Task: estimate the HSE06 result for the point defect Ag_{Ti} in S2Ti (space group I41/amd) (substituted fraction x = 1/8) (remark: doubtful: it includes the strain energy of another functional's geometry).
Answer: ΔE_sub 6.48 eV

Q: What does HISS give for AgCo2Sn4 (0001) (space group R-3m) (9.0 Å thick layer) (remark: doubtful: it includes the strain energy of another functional's geometry)?
A: The E_surf is 1.12 J/m2.

Task: estimate the HSE06 result for Au3Pd4Ta2 (100) (space group C2/m) (8.4 Å thick layer) (remark: doubtful: it includes the strain energy of another functional's geometry).
Answer: E_surf 2.33 J/m2

Task: estimate the HSE06 result for Hg2SeTe (100) (space group Pmn21) (4.5 Å thick layer).
Answer: calculated energy gap 1.93 eV

Task: estimate the PBEsol result for Ba3Bi2Li3Sb (space group P-62m).
Answer: cell volume per atom 32.3 Å3/atom

Task: estimate the PET-OMat-S+D3(BJ) (machine-learned potential) result for GeSb2Se6Si (space group R3).
Answer: GH 14.87 GPa, E_VRH 38.25 GPa, largest normal-mode wavenumber at the simulation cell's Brillouin-zone center 424.1 1/cm, enthalpy of mixing ΔH_mix from the R-3 end members SiSbSe3 and GeSbSe3 0.225 meV per atom and ν (Hill average) 0.286

Q: What does r²SCAN give for S4Se2TiZr2 (space group Cm)?
A: The calculated widest DOS gap near the Fermi level EF is 0.578 eV and the calculated gap between the highest occupied and lowest unoccupied levels is 0.578 eV.

Task: estimate the BEEF-vdW result for Mn substituting for Sc (site 1 of 3) in MgSc5 (space group P-6m2) (1 in 20).
Answer: electronic density of states near the Fermi level (within about 0.4 eV) 1.530 states/eV per atom, spin polarisation in the vicinity of the Fermi level -0.02 %, net μ_spin per cell 1.963 Bohr magnetons and largest atomic spin magnetic moment 3.701 Bohr magnetons

Q: What does PBEsol give for the point defect Al_{Ga} (site 4 of 4) in Ga4HgSb4Se (space group R3m) (substituted fraction x = 1/16)?
A: The ΔE_sub is 0.02 eV.

Task: estimate the AM05 result for the point defect Se_{S} in In2Pd3S2 (space group R-3m) (substituted fraction x = 1/8) (remark: doubtful: it includes the strain energy of another functional's geometry).
Answer: ΔE_sub 0.05 eV

Q: What does PBEsol give for Heusler CuNi2Sb (110) (4.2 Å thick layer)?
A: The electronic density of states near the Fermi level (within about 0.2 eV) is 0.876 states/eV per atom.

Task: estimate the PET-MAD-S 1.6 (machine-learned potential) result for LaRh2Zn5 (space group Immm).
Answer: GH 26.62 GPa, E_VRH 71.96 GPa, ν (Hill average) 0.352, polycrystalline longitudinal sound velocity 3.830 km s⁻¹, aggregate shear-wave velocity VS 1.831 km s⁻¹ and elastic Debye temperature θD 235.9 K

Task: estimate the MS2 result for HgMg3SeTe3 (space group R3m).
Answer: calculated energy gap 1.52 eV

Q: What does PBEsol give for a neutral Hg vacancy (next to 3 Se and 1 Te) in HgZnSeTe (space group R3m) (32-atom cell, from the pure elements)?
A: The E_f is 1.84 eV.

Q: What does MS0 give for a neutral N vacancy in Na3N (space group Pm-3m) (32-atom cell)?
A: The electronic density of states near the Fermi level (within about 0.4 eV) is 0.217 states/eV per atom.

Q: What does r2SCAN+SOC give for the neutral point defect Va_{Zr} in Ga2PdPtZr2 (space group P-6m2) (36-atom supercell, referenced to the pure elements) (remark: doubtful: it includes the strain energy of another functional's geometry)?
A: The E_f is 2.21 eV.

Q: What does PET-OMat-S (machine-learned potential) give for the neutral point defect Va_{Ba} in AsBa2Pd6Si (space group R-3m) (30-atom supercell, referenced to the pure elements)?
A: The E_f is 3.37 eV.

Q: What does r²SCAN give for Ag2AsCu4PS8 (space group Pm)?
A: The electron effective mass m* is 0.25 m₀.

Task: estimate the r²SCAN result for Cu substituting for Ge in WGe2 (space group I4/mmm) (1 in 18) (remark: doubtful: it includes the strain energy of another functional's geometry).
Answer: ΔE_sub 0.47 eV

Q: What does vdW-DF-cx give for the (100) surface of CsVSe2 (space group C2/c) (10.5 Å film)?
A: The E_vac − EF is 3.12 eV.

Q: What does optB88-vdW give for the point defect Ta_{Zr} (next to 6 Se) in S2Se4TiZr2 (space group P3m1) (substituted fraction x = 1/8) (remark: doubtful: it includes the strain energy of another functional's geometry)?
A: The ΔE_sub is 1.69 eV.

Q: What does HSE06 give for OSn2Ti6 (0001) (space group P-3m1) (14.2 Å thick layer)?
A: The calculated energy gap is 0.00 eV.

Q: What does SG4 give for the point defect As_{Ge} in Al3Ca3Ge2Pd (space group P31m) (substituted fraction x = 1/6)?
A: The electronic density of states near the Fermi level (within about 0.4 eV) is 0.317 states/eV per atom.

Q: What does HISS give for the neutral point defect Hf_{Nb} in HfN4NbTa2 (space group P3m1) (32-atom supercell)?
A: The electronic density of states near the Fermi level (within about 0.4 eV) is 0.153 states/eV per atom.